DFT results

When Cs3InSn5 (space group I4mm, no. 107) is calculated with r²SCAN, the atomic volume is 49.3 A^3/atom.
When rhombohedral NdOF (space group R-3m) is calculated with GGA-PBE (remark: 4f levels left out), the theoretical E_gap is 4.51 eV.